Calculated properties

α-quartz O$_{2}$Si, rhenium at the silicon position, charge +2, spin 1/2, about C2 symmetry, nucleus: Si with 4 O at 1.58 to 1.72 Å, 3.27 Å from the atom with the most spin, mean of 2 alike by DD-PBE0 on HSE06 geometries (remark: the isotropic part lacks core polarization) → isotropic ²⁹Si hyperfine parameter A$_{iso}$ -10.3 MHz, silicon-29 dipolar hyperfine coupling constant (A∥ − A$_{iso}$)/2 -1.44 MHz
CHCCCH on the Al/Ru-terminated (110) surface of RuAl by r²SCAN+rVV10//rev-vdW-DF2 (remark: the same calculation in rev-vdW-DF2 missed its lab check; the slab's lower magnetic state isn't used) → E$_{ad}$ (negative = bound) -4.59 eV, formation energy relative to CH$_{4}$(g) and H$_{2}$(g) 5.14 eV
bare bixbyite In2O3(111), surface O atom (bonded to 3 In, and to Hf of the adsorbate; 0.2 Å below the adsorbate-free surface's top heavy atom) beside intact adsorbed HfCp(NMe2)3, coverage 0.56 per nm² by r²SCAN on r²SCAN+rVV10 geometries (remark: at best metastable, as a reacted form is lower) → ground-state QTAIM charge of O -1.29 e, Bader charge of O with the core hole (hole charge included) -0.83 e
TiO$_{2}$(001) (anatase, hydroxylated, terminal OH at 4.7 nm⁻²), N atom (bonded to 2 C and Si) of intact adsorbed SiMe2(NMe2)2, coverage 0.78 per nm² by PBEsol ΔSCF on r²SCAN+rVV10 geometries (remark: its lab check passed, but had no case like this; the real surface's full reconstruction is left out; at best metastable, as a reacted form is lower) → N 1s BE (vs. E$_{vac}$ of the adsorbate-free surface, one-point calibration to experiment) 404.03 eV
gaseous In(OH)3, name: trihydroxoindium by G0W0@ωB97X-D3(BJ)//ωB97X-D3(BJ) (remark: not checked against measurements) → electron binding energy of occupied level 2, numbered downward from the highest with degenerate levels taken together 11.8 eV, electron binding energy of occupied level 3, numbered downward from the highest with degenerate levels taken together 12.1 eV, electron binding energy of occupied level 4, numbered downward from the highest with degenerate levels taken together 13.2 eV, electron binding energy of occupied level 5, numbered downward from the highest with degenerate levels taken together 15.9 eV, electron binding energy of occupied level 6, numbered downward from the highest with degenerate levels taken together 16.8 eV, electron binding energy of occupied level 7, numbered downward from the highest with degenerate levels taken together 25.1 eV
Si$_{3}$N$_{4}$/GaN stack with interfaces on the polar GaN faces, Si atom (bonded to 4 N at 1.72 to 1.94 Å; 0.0 Å from the defect's centre; 0.6 Å into the amorphous Si3N4 from the interface at the N face (000-1) of GaN) at a Si dangling bond (backed by three N) (charge +1; 0.6 Å into the amorphous Si3N4 from the interface at the N face (000-1) of GaN) in a stack by HSE06 ΔSCF (remark: atoms' shifts narrowly missed their lab check; one small model of the interface; the frozen core made Si's shifts 12% too large in test molecules) → Si 2p XPS peak shift toward higher binding energy from the average position inside the amorphous Si$_{3}$N$_{4}$ before the defect is introduced 0.79 eV
Mo(NH$_{2}$)Cl$_{5}$(a) + H(a) → Mo(NH$_{2}$)Cl$_{4}$(a) + HCl(a) step on a β-Mo$_{2}$N(001) slab with both Mo and N in the terminating layer by RPBE//rev-vdW-DF2 (remark: a much lower path may exist; only an estimate, as no saddle converged) → E$_{a}$ relative to separately adsorbed reactants 1.20 eV
InP, complex of phosphorus on the indium site and an indium monovacancy, charge -1, Cs symmetry, local vibrational mode: the 9th highest of 10 found about its light atoms, mostly of atoms other than the defect's P, in a phonon gap by DFT-r2SCAN (remark: its lab check passed, but had no case like this; further local modes may be missing) → wave number within the harmonic approximation 220 cm⁻¹
SiHCl$_{3}$* → SiCl$_{3}$* + H* on Si-terminated PtSi(011) (b < a < c) with 17.7 Pt nm⁻² preadsorbed, 1.58 nm² cell by r²SCAN+rVV10//rev-vdW-DF2 (remark: the same calculation in rev-vdW-DF2 missed its lab check on clean surfaces' barriers; an adsorbed state may be short-lived; it may split as it lands; the saddle is mainly another motion than the bond's breaking) → activation energy from the adsorbed reactant 0.02 eV
GaN, ruthenium interstitial defect, charge +1, spin 1/2, about Cs symmetry, nucleus: N with 4 Ga at 1.90 to 2.07 Å and 1 Ru at 2.33 Å, 2.33 Å from the atom with the most spin by r²SCAN on HSE06 geometries (remark: this charge is never the stable one; in a test radical the isotropic part was over 25% off the all-electron value) → isotropic hyperfine parameter A$_{iso}$ of ¹⁴N 50.4 MHz, ¹⁴N anisotropic hyperfine constant b (A∥ = a + 2b) 3.60 MHz
bare CaO(100), reaction Ca* + NbF5(g) → [1 Nb in Ca's place, with 3 F adsorbed]* + CaF2(g) at a top Ca atom (originally bonded to 5 O), 1.37 nm² cell by RPBE//r²SCAN+rVV10 (remark: not checked against measurements) → reaction energy of the conversion -1.59 eV
free-standing (101) slab of polar orthorhombic (Pca21) Hf$_{0.5}$Zr$_{0.5}$O$_{2}$ with 8 cation layers, polar axis c, Hf and Zr in alternate planes, with 2 H2O taken up on each face per 37 Å² cell by one-shot HSE06 on r²SCAN+rVV10 orbitals and geometries (remark: not checked against measurements; the bare film is only metastable; it may have no barrier to the lower form; sensitive to the arrangement of H; only metastable) → ΔIP vs. bare film (bulk VBM reference, mean of both surfaces) -0.74 eV
the reaction AlCpI2* → AlI2* + (Cp)* on Al-terminated NiAl(100) by harmonic transition-state theory on RPBE//rev-vdW-DF2 (remark: an adsorbate's ring lies on the surface, and has nearly left its metal) → log10(k$_{1}$/s⁻¹), forward step, T = 200 °C 13.0, log10(k$_{1}$/s⁻¹), forward step, T = 300 °C 13.1, log10(k$_{1}$/s⁻¹), forward step, T = 400 °C 13.1
amorphous 2:1:3 indium-gallium-zinc oxide, nearest metal to an H on metal at an O vacancy holding one H (charge +1) by r²SCAN ΔSCF (remark: not checked against measurements; a learned potential made the glass; without the cell's charged background, about 0.2 eV higher per unit of positive charge) → Ga 2p XPS binding-energy shift from the element's average in the defect-free film (mean over 4 Ga-occupied sites) 0.22 eV, Ga 2p CLS (min. of 4 Ga sites, site BE minus average Ga BE in the defect-free film) 0.08 eV, Ga 2p core-level binding energy shift relative to the Ga average in the defect-free film (maximum over 4 sites where the atom is Ga) 0.34 eV
Si, complex of platinum at a substitutional site and selenium at a substitutional site, charge +1, spin 1/2, about C1 symmetry, nucleus: Si with 3 Si at 2.33 to 2.37 Å and 1 Pt at 2.34 Å, 2.34 Å from the atom with the most spin by DD-PBE0 on HSE06 geometries (remark: sensitive to the k-mesh) → spin-up minus spin-down electron count in the atom's Voronoi cell 0.176 electrons
wurtzite CdSe in P6$_{3}$mc, platinum at the cadmium position by DD-RSH-CAM → emission linewidth at 300 K for electron capture by the +1 charge state 0.32 eV
aqueous oxidation of the Si-H bond in SiH$_{3}$-H by H$_{2}$O$_{2}$ with HCl, 3 further explicit waters, etchant at 1 mol/L, its parts already together, one-step oxidation by ωB97M-V/SMD//B3LYP-D4 (remark: this method missed its lab check) → electronic energy of the pre-reaction complex with respect to the separated reactants -10.1 kJ mol⁻¹, electronic energy of the transition state relative to the separated reactants (Si-O forms, H-O forms, Si-H breaks, O-O breaks and H transfer) 105.4 kJ/mol, electronic energy of the post-reaction complex with respect to the separated reactants -461.7 kJ mol⁻¹
reaction Ti(CH3)Cl3* → TiCl3* + CH3* on Al-terminated γ-TiAl(110) precovered with 3.7 CH3CH(CH2)CH3 per nm², 1.37 nm² cell by r²SCAN+rVV10//rev-vdW-DF2 (remark: the same calculation in rev-vdW-DF2 missed its lab check on clean surfaces' barriers; the saddle has no imaginary mode on a rigid slab; the layer rearranges into a higher form than its reference, and a lower one may exist; may include a further rebuilding of the surface; any barrier to entering the layer is left out; the slab's lower magnetic state isn't used) → saddle-point energy with respect to the gaseous reactant 0.15 eV
cubic OsSi in Pm-3m, free-standing (110) nanofilm (thickness 1.87 nm), 9 atomic layers by RPBE on rescaled r²SCAN geometries (remark: this method missed its lab check on elements' work functions) → Φ 4.91 eV
SiF2I2 adsorbed on Ni/Si-terminated NiSi(010) (axes b < a < c) by detailed balance with unit sticking on r²SCAN+rVV10//rev-vdW-DF2 (remark: the same calculation in rev-vdW-DF2 missed its lab check on binding energies) → log10 k$_{des}$ (s⁻¹) at 200 °C 10.2, log10 k$_{des}$ (s⁻¹) at 300 °C 11.3, log10 k$_{des}$ (s⁻¹) at 400 °C 12.0
amorphous In-Ga-Zn oxide (In:Ga:Zn = 1:2:1), O atom (bonded to 1 In, 2 Ga and 1 Zn; to 2 Ga and 1 Zn without the defect; 2.00 Å from the defect) at an O vacancy with one H 3.3 Å away (charge -1; as H on metal; the missing O was bonded to 2 Ga and 1 Zn; the metals nearest to the vacant site are In at 1.5 Å, Ga at 1.8 Å, Zn at 2.1 Å, In at 3.2 Å and Ga at 3.3 Å) by HSE06 on r²SCAN geometries (remark: such values missed their lab check; a learned potential made the glass; metals trap two of the electrons, and in HSE06 such forms are almost never as stable as charge +1) → oxygen-17 quadrupolar coupling C_Q 3.60 MHz
Co in P63/mmc, randomly placed interstitial B atoms, 6.2 per 100 lattice sites, begun with parallel moments by DFT-PBEsol (remark: many defects may have changed form on relaxing; not fully relaxed) → typical B–B nearest-neighbor distance 2.56 Å, typical separation of B from its nearest Co neighbour 1.89 Å, typical Co–Co nearest-neighbor distance 2.37 Å
α-Al2O3 in R-3c, Ca on Al's site next to Hf on Al's site, charge -2 by DFT-r2SCAN → Bader charge of one O atom 2.9 Å from the defect center -1.57 e, Bader charge of one Al atom 3.0 Å from the defect center 2.50 e, Bader charge of one O atom 3.1 Å from the defect center -1.62 e, mean QTAIM charge q(O) of 2 atoms 3.3 Å from the centre of the defect -1.63 e, Bader charge of one O atom 3.5 Å from the defect center -1.56 e, Bader charge of one Al atom 3.7 Å from the defect center 2.06 e
zinc-blende CSi, interstitial iron diffusion, path: the lowest for long-range travel, charge +2 by DFT-HSE06 (remark: a change of spin could lower the barrier; not checked against measurements) → migration energy barrier 2.58 eV, activation volume for migration (positive when the barrier increases with pressure) 8.5 Å³, lowest slope of migration energy vs. tensile biaxial strain in the (001) plane among hop orientations -176 meV/%, strain derivative of the migration barrier for biaxial strain in the (001) plane (tensile positive), maximum over orientations -154 meV/%, lower limit over orientations of the slope of hopping barrier versus tensile strain, uniaxial loading along [110] -174 meV/%, max. dE_m/dε over orientations (uniaxial stress ∥ [110], tensile ε > 0) 7 meV/%
C in Fd-3m, W on C's site, charge +2, W relaxed off the site, no free-carrier scattering, 1e20 defects/cm³ by r²SCAN + T-matrix and Boltzmann transport (remark: this method missed its lab check on dopants that give free carriers) → phonon thermal conductivity at 300 K with the defect's mass mismatch but unchanged force constants 494 W/m-K, lattice thermal conductivity at 300 K with defect scattering from force-constant changes only 731 W/m-K
one Cs atom on free-standing monolayer 1H-NbS2 with two S vacancies, one in each face and as close as they can be by RPBE on rev-vdW-DF2 geometries (remark: the same calculation in r2SCAN+rVV10 missed its lab check; a lower state that displaces an atom of the sheet isn't counted) → E$_{b}$ at the lowest-energy site, relative to the free atom (positive = bound) 3.09 eV, energy at the most stable site relative to an adatom on the pristine sheet 0.21 eV
SiH$_{3}$ adsorbed on the clean m-HfO$_{2}$(-111) surface, coverage 0.76 per nm², intact by r²SCAN+rVV10 (remark: not checked against measurements) → energy of adsorption, negative when adsorption is favorable -1.52 eV
amorphous Ga-Zn oxide (Ga:Zn = 1:1), O atom (bonded to 4 Zn at 1.89 to 2.03 Å), defect-free, quenched sample 3 by r²SCAN with semicore states (remark: such values missed their lab check; a learned potential made the glass) → oxygen-17 quadrupolar coupling C_Q -1.42 MHz
Si0.5Ge0.5(100)-(2×1), with one Cl on each dimer atom, etch step H(g) → H (on the site's neighbour Si), with none of the surface's bonds parted (the first reaction of H• near the Si-Si back bond of (*Si)2SiCl2; once the site has reacted with 1 Cl2), near the site: one Si that starts bonded to Si at 2.33, Si at 2.35, Si at 2.35 and Ge at 2.41 Å, 1.22 nm² cell by transition-state theory on HSE06-D3(BJ)//r²SCAN+rVV10 with a CCSD(T) cluster correction (remark: this method missed its lab check on barriers; another bond may react more easily; includes the strain of a crowded layer; one random arrangement of the alloy; semilocal DFT tends to lower or remove radicals' barriers; the saddle may be that of another motion) → log10 of the reaction rate per free site in s⁻¹ from the gas phase at 1 Torr and 25 °C 2.6, log10 of the reaction rate per free site in s⁻¹ from the gas phase at 1 Torr and 250 °C 3.7, log10 of the reaction rate per free site in s⁻¹ from the gas phase at 1 Torr and 600 °C 4.4
CHCCHCC adsorbed on (110)-oriented, Al/Co-terminated CoAl after predeposition of 14.3 Al atoms per nm², 0.91 nm² cell by RPBE//rev-vdW-DF2 (remark: the same calculation in rev-vdW-DF2 missed its lab check on clean surfaces; the surface itself rearranges) → formation energy relative to CH$_{4}$(g) and H$_{2}$(g) 8.74 eV, shift in adsorption energy vs. the clean surface (positive if weaker) 1.16 eV
AsGa, cobalt at the gallium position, charge -1, spin 3/2, about Td symmetry, nucleus: Co with 4 As at 2.42 Å, part of the defect and with the most spin by PBEsol on HSE06 geometries (remark: not checked against measurements) → cobalt-59 electric quadrupole coupling constant eQV_zz/h 0.00 MHz
amorphous Ga$_{2}$O$_{3}$, O atom (bonded to 3 Ga at 1.84 to 1.94 Å) (the 2nd highest in coupling of 3 such), defect-free, quenched sample 7 by r²SCAN with semicore states (remark: such values missed their lab check; a learned potential made the glass) → oxygen-17 quadrupolar coupling C_Q 6.24 MHz